First-principles data

With PBEsol, we obtain for the magnesium lead tin selenide MgPb3Sn2Se6 (space group P3m1, no. 156) a formation enthalpy of -0.6 eV/atom. With r2SCAN, we obtain for LaScO2Se (space group Cmcm, no. 63) a formation enthalpy of -3.3 eV/atom. With PBEsol, we obtain for the intermetallic HfZrAg (100) surface (space group P4/nmm, no. 129) (6.2 Å thick) a surface energy of 1.8 J/m². Calculations on Ga7As5Sb2 (space group R3m, no. 160) with PBEsol yield a formation enthalpy of -0.2 eV/atom. Calculations on the point defect Zr_Pb in lead oxide PbO2 (space group Pnma, no. 62) (1/8 substitution) with PBEsol (remark: doubtful: the average over energy may be far from the value at the Fermi level itself, and can even change the other way) yield a density of electronic states g(E) within roughly 0.4 eV on either side of the Fermi level of 0.428 states/eV per atom. Calculations on the point defect Al_B (site 4 of 5) in In2B5N7 (space group Cm, no. 8) (1/15 substitution) with HSE06 yield a calculated largest gap near EF of 1.783 eV and a calculated highest occupied to lowest unoccupied eigenvalue gap of 1.783 eV. Calculations on the point defect Ge_Si (next to 2 Si) in yttrium silicide Y3Si4 (space group Cmcm, no. 63) (1/16 substitution) with PBEsol yield a density of electronic states g(E) within roughly 0.4 eV on either side of the Fermi level of 0.385 states/eV per atom. Calculations on the trirutile WV2O6 (001) surface (17.2 Å thick) with BEEF-vdW (remark: doubtful: the cells may differ in a second way, such as a distortion that only some of them made, so their differences needn't come from the stated change) yield a magnetization M of 0.2 μB/atom. Calculations on intermetallic Ta5Bi (space group P2/m, no. 10) with HSE06 yield a density of electronic states g(E) within roughly 0.4 eV on either side of the Fermi level of 0.514 states/eV per atom. With PBEsol, we obtain for a (11-20) film of Ag3Al (about 9 Å thick) a calculated energy band gap of 0.0 eV. With TM, we obtain for a (100) slab of lead hafnium ruthenium oxide Pb2HfRuO6 (space group I4/m, no. 87) (11.3 Å thick) (remark: doubtful: it includes the strain energy of another functional's geometry) a surface energy of 1.4 J/m². Calculations on Hf substituting for V (13-fold site) in V2P (space group Pnma) (1 in 16) with HSE06 yield a density of electronic states g(E) within roughly 0.4 eV on either side of the Fermi level of 0.496 states/eV per atom. Calculations on Pd2GeSi (space group P4mm, no. 99) with vdW-DF3-opt1 yield a density of electronic states g(E) within roughly 0.4 eV on either side of the Fermi level of 0.277 states/eV per atom. Calculations on the neutral point defect Ga_Sc in intermetallic Y2ScGa6 (space group P-31m, no. 162) (supercell of 54 atoms) with r2SCAN yield a density of electronic states g(E) within roughly 0.4 eV on either side of the Fermi level of 0.405 states/eV per atom. With HSE06, we obtain for the point defect Si_O in hexagonal delafossite ScCuO2 (doped with 6.25% silicon) a calculated largest gap near EF of 1.445 eV and a calculated highest occupied to lowest unoccupied eigenvalue gap of 0.657 eV. Experimentally, undoped ScCuO2 (phase not stated) has an optical gap of 3.3 eV. With PBEsol+DMFT, we obtain for WPd12 (space group Im-3) a maximum long-time d-shell magnetic moment in the paramagnetic phase of 0.034 μB, a largest instantaneous d-electron local moment of 0.709 μB and a quasi-particle mass in units of the bare band mass of 1.078. Calculations on the (10-10) surface of ScRuSi (space group P-62m) (5.9 Å film) with PBEsol yield a surface energy of 2.4 J/m². Calculations on the point defect Ti_Ba in barium nickel oxide BaNiO3 (space group P63mc, no. 186) (1/6 substitution) with PBEsol+DMFT yield a maximum long-time d-shell magnetic moment in the paramagnetic phase of 0.718 μB and a largest instantaneous d-electron local moment of 1.283 μB. With r²SCAN+D4, we obtain for Zn5S3Se2 (space group C2, no. 5) a static dielectric constant κ of 9. Calculations on intermetallic RhCoAl2 (space group P4/mmm, no. 123) with r2SCAN (remark: doubtful) yield a magnetization M of 0.1 μB/atom. Calculations on a neutral Ta vacancy (site 1 of 3) in HfTa5C6 (space group P4/mmm) (48-atom cell) with PBEsol yield a density of electronic states g(E) within roughly 0.4 eV on either side of the Fermi level of 0.280 states/eV per atom. With PBEsol, we obtain for the neutral point defect V_Rh (11-fold site) in CaRh6Ge3Sb (space group P-6m2, no. 187) (pure-element reservoirs, 33-atom supercell) a defect formation energy of 1.6 eV. Calculations on an ultrathin sheet of lead tin sulfide PbSnS2 (space group P21/c, no. 14) (3 layers thick) with HISS yield a calculated energy band gap of 1.9 eV. In experiments on bulk PbSnS2 (Pnma), the optical gap is 1.05 eV. Calculations on the neutral point defect Al_N (site 2 of 2) in zirconium aluminum nitride Zr4AlN3 (space group P63/mmc, no. 194) (pure-element reservoirs, 48-atom supercell) with r²SCAN+SOC yield a defect formation energy of 7.1 eV.